Calculated properties

Q: What does HSE give for Ga on Hf's site next to Ta on Hf's site in HfZrO4 [Pc] (polar orthorhombic phase, Hf and Zr in alternate (001) planes, charge +1, spin 1/2, about C1 symmetry) (remark: a lower, rearranged state exists)?
A: The net spin on all the Ga atoms is -0.01 electrons, the net spin on all the Hf atoms is -0.01 electrons, the net spin on all the O atoms is 1.03 electrons, the net spin on all the Ta atoms is 0.00 electrons and the net spin on all the Zr atoms is -0.01 electrons.

Task: estimate the PBEsol on HSE06 geometries result for a Mn_Ga center in beta-Ga2O3 [C2/m] (charge state -1, total spin 5/2, Ga site with CN = 6 (avg. Ga–O 2.00 Å), point group ≈ Cs).
Answer: net spin on all the Ga atoms 0.08 electrons, net spin on all the Mn atoms 4.47 electrons and net spin on all the O atoms 0.46 electrons

Q: What does r2SCAN on HSE06 geometries give for the Sn_Ga–Mn_Ga complex in wurtzite GaN (spin-2 center in the +1 charge state, symmetry close to C1)?
A: The net spin on all the Ga atoms is 0.11 electrons, the net spin on all the Mn atoms is 3.72 electrons, the net spin on all the N atoms is 0.16 electrons and the net spin on all the Sn atoms is 0.01 electrons.

Q: What does HSE give for the H_i–Si_Ga complex in zinc-blende GaP (q = +1, S = 1/2, approximately C_3v symmetry) (remark: this charge is never the stable one)?
A: The net spin on all the Ga atoms is 0.10 electrons, the net spin on all the H atoms is 0.15 electrons, the net spin on all the P atoms is 0.54 electrons and the net spin on all the Si atoms is 0.22 electrons.

Q: What does HSE give for the W_In–Mg_Zn complex in ZnGaInO4 [P2/m] (Ga/Zn order: rows, net charge: +2, spin: 1/2, site: In (6 O, d_avg = 2.19 Å), approx. point group: C1) (remark: sensitive to the k-mesh)?
A: The net spin on all the Ga atoms is 0.01 electrons, the net spin on all the In atoms is 0.03 electrons, the net spin on all the Mg atoms is 0.00 electrons, the net spin on all the O atoms is 0.19 electrons, the net spin on all the W atoms is 0.76 electrons and the net spin on all the Zn atoms is 0.00 electrons.